Computed values

Formula	Symmetry	Case	Functional	Remark	Result
F/NH-terminated β-Si<sub>3</sub>N<sub>4</sub>(0001) (6.0 F/nm², 6.0 NH/nm²)	-	ligand transfer F* + SiCl2(CH3)2 → Cl* + SiFCl(CH3)2, which hands Cl to a top Si atom (originally bonded to 3 N and 1 F), 1.50 nm² cell	rev-vdW-DF2//r²SCAN+rVV10	r2SCAN+rVV10 missed its lab check on barriers	energy barrier from the adsorbed state 2.13 eV; transition state energy with respect to the separated reactants 1.77 eV; barrier for the reverse step, starting from the adsorbed products 2.05 eV; maximum energy climb along the path through desorption, from any state to a later one 2.13 eV
AlN(10-10), with one NH2 on each top Al and one H on each top N	-	surface N atom (bonded to 2 H and Al, and to Al of the adsorbate; donating 2 H bonds to N; 0.1 Å above the adsorbate-free surface's top heavy atom) beside intact adsorbed AlMe3, coverage 1.08 per nm²	r²SCAN+rVV10	-	nitrogen–hydrogen bond length 1.02 angstrom; nitrogen–aluminum bond length 1.90 angstrom; length of the N-Al bond to the adsorbed species 2.03 angstrom; shortest donated H···N hydrogen-bond length 2.32 angstrom
gaseous Ge(OH)(Me-amd)	-	name: (N,N'-dimethylacetamidinato)(hydroxo)germanium	binary-encounter-Bethe (BEB) theory on G0W0 levels//ωB97X-D3(BJ)	not checked against measurements	electron-impact ionization rate constant (Maxwellian EEDF, T<sub>e</sub> = 2 eV) 8.1e-16 m³/s; electron-impact ionization rate constant (Maxwellian EEDF, T<sub>e</sub> = 3 eV) 5.4e-15 m³/s; electron-impact ionization rate constant (Maxwellian EEDF, T<sub>e</sub> = 5 eV) 3.1e-14 m³/s; electron-impact ionization rate constant (Maxwellian EEDF, T<sub>e</sub> = 10 eV) 1.5e-13 m³/s
CuAu-I ordered In<sub>0.5</sub>Ga<sub>0.5</sub>As	-	Si atom occupying an In lattice site paired with a vacancy on the In sublattice, In and Ga in alternate (001) planes (the real alloy is mostly random), charge -1, Cs symmetry, local vibrational mode: the 2nd highest of 3	r2SCAN	-	KE(defect Si)/KE(mode) 0.83; normalized kinetic energy distribution (KED) weight in the mode for a neighboring As atom 2.43 Å away from the defect's Si 0.06; proportion of the vibrational mode's kinetic energy carried by an As neighbour 2.44 Å away from the Si of the defect (greater share of 2 such neighbours) 0.05; kinetic energy distribution (KED) fraction for the more weakly contributing of 2 As atoms located 2.44 Å from the defect Si 0.04; polar angle θ of the displacement relative to c (defect Si) 8 degrees
reaction Hf(NH)I<sub>2</sub>* + H* → Hf(NH)I* + HI* on the Hf/N-terminated HfN(100) surface	-	-	harmonic transition-state theory on rev-vdW-DF2	this method missed its lab check on barriers; a lower minimum lies just before the saddle; the saddle is mainly another motion than the bond's breaking; a reactant or product has no intact minimum	log10 of the forward rate constant in s⁻¹ at 200 °C, per site at unit coverages -16.9; log10 of the forward rate constant in s⁻¹ at 300 °C, per site at unit coverages -11.5; log10 of the forward rate constant in s⁻¹ at 400 °C, per site at unit coverages -7.7
acid dissociation [Au(SO<sub>4</sub>)(H<sub>2</sub>O)]⁻ ⇌ [Au(SO<sub>4</sub>)(OH)]²⁻ + H⁺ in aqueous solution	-	ligand, in any protonation state: sulfate	ωB97M-V/C-PCM//B3LYP-D4 with no outer waters and a literature proton hydration energy	the same calculation in ωB97M-V/SMD missed its lab check	−log K<sub>a</sub> at 25 °C 4.1
fivefold site on the (01-12) surface of CrF<sub>3</sub>	-	reaction CrCl2* + F* + SiCl4(g) → CrCl3* + SiFCl3(g) at a top Cr atom (originally bonded to 5 F), 1.27 nm² cell	r²SCAN+rVV10	not checked against measurements; a state may be metastable	reaction energy of the ligand's uptake 0.00 eV
initially bare amorphous InGaZnO4, then modified (added HBr: 6.0 per nm²)	-	recoil ejection of Br from the surface, kick along the outward normal to the Br atom, which has 1 Br-Zn bond to the surface and is outermost, 1.16 nm² cell at 0 K	RPBE on r²SCAN geometries	not checked against measurements; a learned potential made the glass	frozen-geometry removal energy E<sub>rem</sub> of neutral Br 3.42 eV
monoclinic HfO<sub>2</sub>	P2<sub>1</sub>/c	Ba atom occupying a Hf lattice site paired with F in an interstitial position, in its lowest form at each charge	HSE06	not checked against measurements	trap level E<sub>t</sub> − E<sub>v</sub> (-3/-1) 2.22 eV; linear pressure coefficient of ε(-1/-3) − E<sub>VBM</sub> 17 meV/GPa; d(E<sub>C</sub> − E<sub>T</sub>)/dp, -1/-3 level -16 meV/GPa
Zn impurity at the bcc Mo Σ5 (310)[001] symmetric tilt GB	-	1.27 solute atoms per nm²	RPBE	the same calculation in r2SCAN missed its lab check	minimum segregation energy over all sites, relative to the most stable bulk Mo site (negative if bound) -0.30 eV
P42/nmc-phase Hf<sub>0.5</sub>Zr<sub>0.5</sub>O<sub>2</sub> (tetragonal)	-	clamped to the polar phase's (101) plane at +1% biaxial strain, in its own lowest orientation, one quasi-random Hf16Zr16O64 cell	r2SCAN	the same calculation in r2SCAN+rVV10 missed its lab check	total energy difference with respect to the Pca2_1 ferroelectric film 52.0 meV per formula unit
orthorhombic Ni<sub>2</sub>Si	Pnma	S bound to the Si vacancy, S next to 9 Ni, including the vacancy's formation, S taken from S2 gas, removed Si referred to the pure element	PBEsol on rescaled r²SCAN geometries	not checked against measurements	solution energy E<sub>sol</sub> excluding zero-point energy 1.07 eV; energy of dissolution (r2SCAN ZPVE included) 1.10 eV
reaction Al(CH3)2Cl* → Al(CH3)Cl* + CH3* on Al-terminated γ-TiAl(110) precovered with 7.3 Br per nm²	-	1.37 nm² cell	r²SCAN+rVV10//rev-vdW-DF2	the same calculation in rev-vdW-DF2 missed its lab check on clean surfaces' barriers; the layer has a lower arrangement that the search missed; the barrier may be too high, as the path starts above the reactants' lowest state; the surface itself rearranges; may include a further rebuilding of the surface; any barrier to entering the layer is left out; the slab's lower magnetic state isn't used	transition-state energy relative to the gas-phase reactant -0.49 eV
α-cristobalite SiO2(101) with 4.9 single silanols per nm²	-	reaction O-SbBr2* + H2O → O-SbBr(OH)* + HBr (co-reactant's ligand exchange; following O-H* + SbBr3 → O-SbBr2* + HBr; the grafted Sb is bonded to one O of the surface), 1.63 nm² cell	transition-state theory on ωB97M-V//r²SCAN+rVV10	r2SCAN+rVV10 missed its lab check on barriers; a barrierless path may exist; a lower path may exist; the products lie above the transition state	log₁₀ of the rate of crossing the barrier from the gas, per free site, in s⁻¹, at p = 1 Torr and T = 100 °C -3.3; log₁₀ of the rate of crossing the barrier from the gas, per free site, in s⁻¹, at p = 1 Torr and T = 200 °C -2.4; log₁₀ of the rate of crossing the barrier from the gas, per free site, in s⁻¹, at p = 1 Torr and T = 300 °C -1.8; log₁₀ of the rate of crossing the barrier from the gas, per free site, in s⁻¹, at p = 1 Torr and T = 400 °C -1.4; log10(k/s⁻¹) from the adsorbed state at 100 °C -0.2; log10(k/s⁻¹) from the adsorbed state at 200 °C 2.3
interstitial F atom in the vicinity of the a-Al<sub>2</sub>O<sub>3</sub>/a-InGaZn<sub>4</sub>O<sub>7</sub> interface	-	0.1 Å into the amorphous Al2O3 from interface 1, bonded to 1 Al + 1 Zn at charge +1, bonded to 2 Al at charge -1	HSE06	one site in one model; a metastable level; the glass itself may hold the carrier; includes a wider rearrangement of the stack; the defect moves or rebonds away from this site; not converged with the cell's size; this method missed its lab check	defect level (0/-1) above E<sub>V</sub> of a-InGaZn<sub>4</sub>O<sub>7</sub> 0.61 eV; energy from the 0/-1 transition level up to the amorphous InGaZn<sub>4</sub>O<sub>7</sub> CBM 1.86 eV; defect level (0/-1) above E<sub>V</sub> of a-Al<sub>2</sub>O<sub>3</sub> 0.47 eV; energy from the 0/-1 transition level up to the amorphous Al<sub>2</sub>O<sub>3</sub> CBM 4.97 eV
polar orthorhombic (Pca21) HfO2 with Gd on 6.25% of the cation sites and compensating vacancies on 1.56% of the O sites	-	clamped to the polar phase's (001) plane at +2% biaxial strain, in its own lowest orientation, one quasi-random Hf30Gd2O63 cell	r²SCAN+rVV10	not checked against measurements	shortest cell edge in the pseudocubic setting 4.981 angstrom; b<sub>pc</sub> (a<sub>pc</sub> ≤ b<sub>pc</sub> ≤ c<sub>pc</sub>) 5.137 angstrom; largest of the three pseudocubic cell lengths 5.356 angstrom